CO/a-Si$_{2}$N$_{2}$O (surface groups per nm²: 1.7 NH$_{2}$, 3.4 OH, 3.4 NH), coverage 0.85 per nm², reacted: CH2NO (with NH2 from the surface, on Si); HSE06-D3//r2SCAN+rVV10 (remark: not checked against measurements; one small patch, and a learned potential made the glass; the surface is metastable, as it has a lower form; other products may be lower); reactive adsorption energy from the gas (negative if exothermic) -0.43 eV
H-capped silicon (100)-(2×1) surface, one H on each atom of the dimers, reaction Si-H* + SiH3Me → Si-SiH2Me* + H2 (SiH3Me = methylsilane), 1.18 nm² cell; optB88-vdW//r2SCAN+rVV10 (remark: not checked against measurements); energy change of reaction from isolated reactants to adsorbed products -0.35 eV; reaction energy from the separated reactants to the separated products -0.29 eV; by-product desorption energy 0.06 eV
a-InGaZnO$_{4}$ (low density, 4.75 g/cc), Zn atom (bonded to 3 O at 1.87 to 1.91 Å), defect-free, quenched sample 2; LAK on r2SCAN geometries (remark: such values missed their lab check; a learned potential made the glass); ⁶⁷Zn quadrupolar coupling constant C_Q 56.6 MHz
Al(CH3)3F adsorbed on Rh(111); rev-vdW-DF2 (remark: this method missed its lab check; a bond is so stretched that an adsorbate may be little more than its pieces; a pose with a barely broken bond is lower; some starts fell apart, so it may be short-lived); formation energy relative to Al(s), CH$_{4}$(g), HF(g) and H$_{2}$(g) -0.22 eV
Ir(111) slab with a p(2×2) array of O adatoms in threefold fcc positions (¼ monolayer), surface Ir atom (bonded to H and 9 Ir; 1.2 Å below the adsorbate-free surface's top heavy atom; one of 2 alike) beside intact adsorbed HfCp(NMe2)3, coverage 0.98 per nm²; r2SCAN ΔSCF on r2SCAN+rVV10 geometries (remark: its lab check passed, but had no case like this); Ir 4f7/2 binding energy (referenced to the Fermi level, calibrated to one measured line) 60.37 eV; Ir 4f7/2 BE shift from the substrate signal -0.44 eV; Ir 4f7/2 core-level shift excluding final-state screening, relative to the same line of the substrate -0.53 eV; final-state term of ΔE$_{B}$(Ir 4f7/2) relative to the substrate peak 0.09 eV
unimolecular decomposition RuCl(CO)⁻ → Cl⁻ + Ru(CO) in vacuum; ωB97M-V//ωB97X-D3(BJ) (remark: not checked against measurements); 0 K dissociation energy 2.41 eV
a-In-Zn-O (cation ratio In:Zn = 1:2), In atom (neighbours O at 2.03, 2.13, 2.16 and 2.54 Å; nearest metal Zn at 3.02 Å; 1.86 Å from the defect) with the most spin in its sphere at an O vacancy (charge +1; the missing O was bonded to 4 In; nearest metals In at 1.9 Å, In at 2.0 Å, In at 2.5 Å, Zn at 2.9 Å and In at 3.0 Å); DFT-r2SCAN (remark: not checked against measurements; a learned potential made the glass; it may ionize in a larger cell; this method's Ga and In couplings were 30 to 70% too small in two measured radicals; the isotropic part lacks core polarization; this form is never the stable one in HSE06); ¹¹⁵In Fermi contact hyperfine coupling 2586 MHz; principal value of A(¹¹⁵In) with the smallest magnitude 2523 MHz; middle eigenvalue of the In-115 hyperfine matrix (ordered by magnitude) 2526 MHz; principal ¹¹⁵In hyperfine coupling constant of greatest magnitude 2709 MHz
gaseous SiF(OMe), name: fluoro(methoxo)silicon; binary-encounter-Bethe (BEB) theory on Hartree-Fock orbitals with an ωB97M-V threshold (remark: not checked against measurements); maximum total electron-impact ionization cross section 7.70 Å²; electron energy at the peak of the ionisation cross section 86 eV
bare Au(111), ordered monolayer of the phosphonic acid C12H27O3P (R-PO(OH)2 → RPO3H* + ½ H2, R = dodecyl), 3.43 molecules per nm², 1 per cell; rev-vdW-DF2 (remark: not checked against measurements; without the herringbone reconstruction); energy of reaction per attached molecule starting from the unfunctionalised substrate and the gas (negative if downhill) -1.33 eV; monolayer formation energy per unit area from the uncoated surface and the gas (negative if favourable) -4.6 eV/nm²; bare-substrate work function 5.46 eV
Ge(100)-(2×1), with one H on each dimer atom, band of the bend of GeH bonded to three Ge (2 modes per cell) at the reacting site before the step Ge-H* + SiMe3(NMe2) → Ge-NMe2* + SiHMe3, 1.3 nm² cell; DFT-PBEsol; harmonic band position averaged over modes with intensities as weights 527 cm^-1
amorphous HfO$_{2}$ with 6.7 F/nm², etch step *HfF5 + HCl(g) → *HfF5-Cl + H (on 1 O) (HCl splitting its H-Cl bond), at a site where one Hf atom starts bonded to F at 1.89, F at 2.06, F at 2.09, F at 2.15, F at 2.16, O at 1.96 Å, 1.19 nm² cell; transition-state theory on rev-vdW-DF2//r2SCAN+rVV10 (remark: not checked against measurements; one patch of a glass that a learned potential made; one site of one small amorphous model; the surface is metastable, as it has a lower form); log10 of the reaction rate per free site (s⁻¹) from the gas at 1 Torr and 25 °C 2.1; log10 of the reaction rate per free site (s⁻¹) from the gas at 1 Torr and 250 °C 2.2; log10 of the reaction rate per free site (s⁻¹) from the gas at 1 Torr and 600 °C 2.3; base-10 logarithm of the forward rate constant in s⁻¹ at 25 °C, with the adsorbed state as the initial state 6.7; base-10 logarithm of the forward rate constant in s⁻¹ at 250 °C, with the adsorbed state as the initial state 8.7; base-10 logarithm of the forward rate constant in s⁻¹ at 600 °C, with the adsorbed state as the initial state 9.8
tetragonal (P42/nmc) ZrO2 with Ti on 6.25% of the cation sites, clamped to the polar phase's (001) plane at -2% biaxial strain, in its own lowest orientation, one quasi-random Zr30Ti2O64 cell; DFT-r2SCAN (remark: not checked against measurements; the tetragonal cell is distorted, and is tetragonal only on average); mean high-frequency relative permittivity 5.08
the gas-phase dissociation SiF2(NMe2) → SiF(NMe2) + F; r2SCAN-D4//ωB97X-D3(BJ) (remark: not checked against measurements); bond cleavage energy at 0 K 4.72 eV
nitrogen incorporated in place of oxygen in an amorphous oxide of In, Ga and Zn in the atomic ratio 10:1:1, at an O site originally bonded to Zn at 1.97 Å, In at 2.13 Å, Ga at 2.15 Å, In at 2.21 Å; DFT-r2SCAN (remark: a learned potential made the glass; not checked against measurements, and a related check on crystals missed; a single hole may be bound too weakly; one site in one model); defect correlation energy U_eff 0.47 eV
α-cristobalite SiO2(101) with 4.9 single silanols per nm², etch step (*O)3Hf(OH) + HCl(g) → (*O)3HfCl + H2O(g) (HCl replacing OH; Hf in place of the reacting Si atom), 1.63 nm² cell; r2SCAN+rVV10; slab HOMO energy vs. vacuum before the reaction step -8.21 eV; slab conduction band minimum (CBM) including surface states, relative to vacuum, before reaction -1.62 eV; E$_{HOMO}$ − E$_{vac}$ of the slab (after the step, any gaseous product desorbed) -8.24 eV; bottom of the slab's unoccupied states relative to vacuum at the end of the step, with any evolved gas removed -1.63 eV
GaCl⁻ formation through loss of neutral PH$_{3}$ in DEA to gaseous GaCl(PH$_{3}$); CCSD(T)//ωB97X-D3(BJ) (remark: not checked against measurements); E$_{th}$ (thermochemical, 0 K) -0.08 eV
the gas-phase dissociation BF3(thf) → BF2(thf) + F, thf: tetrahydrofuran; PBE0-D3(BJ)//ωB97X-D3(BJ) (remark: not checked against measurements); bond cleavage energy at 0 K 7.22 eV
breakdown of Mo(C₆H₆)(CO)₃* into Mo(CO)₃* and C₆H₆* on an Mo(110) surface carrying a preadsorbed O layer of 11.4 atoms per nm², cell cross-section 1.75 nm^2; RPBE//rev-vdW-DF2 (remark: the layer rearranges into a higher form than its reference, and a lower one may exist; the layer has a lower arrangement that the search missed; the surface itself rearranges; only an estimate, as no saddle converged; the reactant is unbound in this method, so this means little); E$_{TS}$ − E$_{IS}$, with the adsorbed reactant as initial state 2.46 eV
gas-phase reaction Cu(OiPr) → Cu + OiPr; PBE0-D3(BJ) (remark: not checked against measurements); DH_298 (bond dissociation enthalpy) 237.3 kJ mol⁻¹; entropy of reaction at 298 K and 1 bar 127 J/(mol K)
alpha-alumina, native O interstitial adjacent to a Hf-on-Al substitution, charge +1, C1 symmetry, local vibrational mode: the highest of 2, mainly a stretch of O-O; HSE06 at r2SCAN's lattice (remark: its lab check passed, but had no case like this); wave number within the harmonic approximation 1180 cm^-1
amorphous Si3N4 with 4.3 NH2 and 4.3 NH per nm², reaction Ru(chd)(CO)3 → RuC9H8O3(NH2)* (in which the surface's Si-N bond parts, with what it took from the surface in brackets; Ru(chd)(CO)3 = tricarbonyl(1,3-cyclohexadiene)ruthenium), 1.16 nm² cell, gas at 10 Pa; transition-state theory on HSE06-D3(BJ)//r2SCAN+rVV10 (remark: r2SCAN+rVV10 missed its lab check on sticking probabilities; its edge-sharing tetrahedra may be unusually reactive; one patch of a glass that a learned potential made; the slab has a lower form; with estimated vibrations); log10 of the surface reaction rate constant relative to the adsorbed state, k in s⁻¹, T = 250 °C -5.4
polar orthorhombic (Pca21) HfO$_{2}$ with Y on 12.5% of the cation sites and compensating vacancies on 3.12% of the O sites, (111) film at +2% biaxial strain, one quasi-random Hf28Y4O62 cell, single domain, axis 1 the long one and 3 along the polarization as counted from fluorite; r2SCAN+rVV10 (remark: not checked against measurements; functionals disagree widely); 33 component of the piezoelectric stress tensor e -0.68 C/m2
reaction Ti(N(CH3)2)2(CH3)Cl* → Ti(N(CH3)2)2Cl* + CH3* on Al-terminated γ-TiAl(110); RPBE//rev-vdW-DF2 (remark: this method puts whole depositions too far uphill); reaction energy for separately adsorbed reactants and products -0.37 eV
F at the Σ11 (113)[1-10] symmetric tilt grain boundary in fcc Cu, substituting for Cu, 3.14 solute atoms per nm²; LAK + Landauer transport (remark: the same calculation in r2SCAN missed its lab check on pure metals' clean boundaries; may not be converged); solute-induced increase in specific grain boundary resistance 0.319 fΩ m²; specific resistance 0.386 fΩ m²; 1 − T̄ (T̄ = mean electron transmission probability) 30.4 %; ballistic Landauer conductance per unit area 0.7880 ×10¹⁵ S/m²